Calculated properties

With DFT-HSE06, we obtain for cubic trinickel tetrasulfide (Ni3S4) (space group Fd-3m) a formation energy of -0.49 eV atom⁻¹. Measurements on it find a formation enthalpy of -301.2 kJ/mol, or -0.446 eV/atom (298 K). Calculations on rhombohedral Sn4As3 (tin arsenide) (space group R-3m) with r2SCAN+D3 (remark: the same as without the splitting, since it is a metal in r²SCAN+D3) yield a highest zone-center phonon frequency with LO-TO splitting of 173 1/cm.